Relaxed structures from a DFT study of La on Zr's site next to Y on Zr's site in HfZrO4 (Pc); polar orthorhombic phase, Hf and Zr in alternate (001) planes

They can include metastable forms, forms that only their symmetry keeps from distorting, and reference structures, such as a clean host or a free molecule. Many lattices were held, and may come from another functional. Learned potentials proposed many of the starting structures, and made any amorphous part.

A supercell with the defect (24 Hf, 1 La, 96 O, 1 Y and 22 Zr atoms, charge -1, net moment 1 μB), relaxed in HSE06:
144
Lattice="-5.2731 -10.1022 5.0861 -5.25 5.0511 -10.1482 5.2808 -5.0511 -10.1641" pbc="T T T"
Y 0.051 -1.192 -17.673
O -1.256 -4.993 -16.416
O -1.361 0.243 -16.425
O -0.834 -2.314 -15.915
O -3.428 -2.796 -15.69
Hf -2.426 -6.235 -15.221
Hf 0.213 -3.907 -15.233
Hf -2.41 -1.145 -15.173
O -3.827 -0.172 -13.961
O -3.818 -5.252 -13.938
O -1.194 -4.849 -13.942
O -1.168 0.19 -13.932
O -4.555 -7.936 -13.411
O -1.909 -7.219 -13.44
O 0.72 -2.862 -13.441
O -4.604 -2.921 -13.31
O -1.932 -2.125 -13.327
Zr -2.738 -8.889 -12.661
Zr -5.401 -6.241 -12.666
Zr -0.155 -6.233 -12.697
Zr -2.783 -3.854 -12.683
Zr 2.494 -3.834 -12.724
Zr -0.123 -1.173 -12.664
Zr -2.763 1.182 -12.684
O 1.232 -5.212 -11.46
O 3.888 -4.838 -11.466
O -1.356 -9.909 -11.411
O -4.031 -5.216 -11.404
O -1.39 -4.846 -11.407
O -4.009 -0.203 -11.423
O -1.384 0.202 -11.396
O -3.907 -10.175 -11.306
O -3.357 -7.832 -10.883
O -0.729 -7.242 -10.915
O 1.928 -2.854 -10.897
O -5.985 -2.208 -10.871
O -3.325 2.197 -10.888
O -5.964 -7.212 -10.835
O -3.324 -2.874 -10.825
O -0.677 -2.169 -10.841
Hf 2.783 -6.154 -10.295
Hf 0.184 -8.93 -10.164
Hf -5.08 -3.876 -10.152
Hf -2.42 -1.188 -10.153
Hf -5.045 1.156 -10.183
Hf -2.43 -11.247 -10.14
Hf -5.067 -8.89 -10.116
Hf -2.449 -6.195 -10.15
Hf 0.19 -3.865 -10.149
O 1.395 -5.188 -8.952
O -6.36 0.064 -8.964
O -1.222 -9.886 -8.882
O -3.844 -5.239 -8.889
O -6.466 -4.866 -8.883
O -1.216 -4.838 -8.891
O 3.998 -4.83 -8.926
O -3.778 -0.253 -8.898
O -1.177 0.178 -8.884
O -3.825 -10.283 -8.839
O -1.911 -12.269 -8.359
O 0.602 -7.837 -8.441
O 3.329 -6.78 -8.414
O -4.565 2.025 -8.397
O -4.564 -7.925 -8.312
O -7.188 -7.228 -8.336
O -1.979 -7.188 -8.338
O -4.562 -2.911 -8.33
O 0.719 -2.862 -8.344
O -7.201 -2.184 -8.326
O -1.911 -2.178 -8.326
Zr -0.126 -11.263 -7.616
Zr -2.775 -8.907 -7.585
La 2.596 -8.787 -7.587
Zr -5.416 -6.227 -7.605
Zr -0.183 -6.211 -7.628
Zr -8.043 -3.871 -7.605
Zr -2.785 -3.865 -7.612
Zr 2.482 -3.904 -7.604
Zr -5.377 -1.216 -7.602
Zr -0.137 -1.183 -7.607
Zr -2.784 1.156 -7.64
O 1.234 -5.238 -6.355
O -4.03 -10.281 -6.301
O 1.207 -10.306 -6.281
O -1.409 -9.933 -6.325
O -9.301 -5.245 -6.32
O -4.029 -5.242 -6.335
O -6.671 -4.883 -6.33
O -1.404 -4.85 -6.33
O -3.977 -0.198 -6.341
O -1.391 0.198 -6.332
O -3.417 2.27 -5.862
O -0.715 -12.304 -5.78
O -3.352 -7.911 -5.771
O -0.747 -7.259 -5.819
O -5.967 -7.241 -5.777
O -8.617 -2.859 -5.788
O -3.338 -2.86 -5.79
O 1.914 -2.856 -5.791
O -5.988 -2.269 -5.791
O -0.705 -2.188 -5.781
Hf 0.225 -13.96 -5.084
Hf -2.44 -11.293 -5.056
Hf -5.077 -8.924 -5.058
Hf -7.696 -6.224 -5.063
Hf -2.442 -6.228 -5.08
Hf -5.066 -3.891 -5.063
Hf 0.191 -3.878 -5.077
Hf -2.433 -1.175 -5.08
Hf 0.165 -8.926 -5.032
O -3.823 -10.286 -3.794
O -1.21 -9.943 -3.79
O -9.008 -5.156 -3.822
O -3.812 -5.238 -3.814
O -6.424 -4.877 -3.796
O -1.197 -4.871 -3.821
O -3.825 -0.173 -3.826
O -1.199 0.178 -3.826
O -1.926 -12.303 -3.252
O -7.21 -7.224 -3.26
O -1.936 -7.236 -3.283
O -4.555 -2.867 -3.261
O 0.703 -2.878 -3.27
O -1.935 -2.164 -3.258
O -4.567 -7.931 -3.249
Zr -2.787 -8.92 -2.52
Zr -5.41 -6.239 -2.522
Zr -0.168 -6.243 -2.525
Zr -2.778 -3.876 -2.541
Zr -0.147 -1.187 -2.542
O -1.419 -9.92 -1.251
O -4.029 -5.221 -1.287
O -1.416 -4.879 -1.281
O -4.042 -10.284 -1.244
O -3.363 -7.91 -0.709
O -5.999 -7.241 -0.703
O -3.343 -2.859 -0.693
O -0.738 -2.201 -0.737
Hf -2.46 -11.278 0.009
Hf -5.092 -8.92 0.016
Hf -2.463 -6.227 0.015
O -3.937 -5.316 1.207
O -3.84 -10.289 1.271
O -4.588 -7.952 1.843
